DFT results

According to PET-MAD-S 1.6+D3(BJ) (machine-learned potential), In2PAs (P-4m2) (-0.8% biaxial strain in the (110) plane) has a lowest ω_opt(Γ) (< 0 if imaginary) of 58.73 cm⁻¹.

According to GGA-PBEsol, monoclinic Co3Ni2Si10 (C2/m) (-4.5% isotropic strain within the (001) plane) has a density of states N(E) averaged over approximately EF ± 0.4 eV of 0.196 states/eV per atom, a strain energy per atom of 54.77 meV/atom and a mean in-plane stress (negative in compression) of -16.33 GPa.